Crystal	Symmetry	System	Functional	Average outward movement of the atoms coordinating the defect site [Å]	Largest atomic shift in the host crystal [Å]
NbMoSe4	R3m, rhombohedral	point defect Nb(Mo)^×, 24-atom supercell	r²SCAN+D3(BJ)	0.031	0.032